Calculated properties

With LDA, we obtain for Sb replacing Ge (Sb_Ge) (site 3 of 9) in Ge₉Si (Cm, monoclinic) (site fraction 1/27) a lattice constant a of 6.942 Å, a lattice constant b of 4.005 Å, a lattice constant c of 16.36 Å, a mean distance from the doped site to its 4 nearest neighbours of 2.617 Å and a change in volume per atom of 2.273 %.
Calculations on S replacing P (S_P) in Sc₂PBr₃ (P4/mmm, tetragonal) (site fraction 1/4) with PBE yield a lattice constant a of 5.368 Å, a lattice constant c of 5.319 Å, a mean distance from the doped site to its 4 nearest neighbours of 2.767 Å and a change in volume per atom of -0.167 %.
Calculations on MgCd (P3m1, trigonal) (+1.5% biaxial strain in the (0001) plane) with PBE yield a lattice constant a of 3.273 Å and a lattice constant c of 14.59 Å.
Calculations on GeSi₂ (P3m1, trigonal) with PBEsol yield a lattice constant a of 3.902 Å, a lattice constant c of 9.551 Å, a density of 3.397 g/cm³, a mean distance to the nearest neighbour of 2.378 Å and a shortest distance between two atoms other than H of 2.352 Å.